At the DFT-LDA level, HgZn3S4 (Cm) (at 1.5 GPa) shows a calculated bandgap of 1.38 eV.
According to r2SCAN meta-GGA, spinel MgV2O4 (biaxially strained by +3% in the (001) plane) (remark: not the ground state; doubtful: the result may have an error that comes from the set-up or the analysis) has a lowest zone-center optical phonon frequency (negative if imaginary) of -1426 cm⁻¹.
According to PBEsol+SOC, LiLuRuH6 (F-43m, cubic) has a CBM effective mass of 0.64 m₀.
At the r2SCAN meta-GGA level, Rb2NaIrCl6 (I4/m) (remark: doubtful) shows a CBM effective mass of 0.75 m₀.
According to HSE06 hybrid DFT, Sc8In (I4/mmm, tetragonal) has a formation energy of -0.09 eV/atom.
According to r2SCAN meta-GGA, BiInS3 (P21/m, monoclinic) has a formation energy of -0.60 eV/atom.
According to r2SCAN meta-GGA, CuScAl4O8 (R3m) has a CBM effective mass of 0.47 m₀.
At the r2SCAN meta-GGA level, Hf7Ir (I4/mmm, tetragonal) shows a lowest zone-center optical phonon frequency (negative if imaginary) of 58.09 cm⁻¹.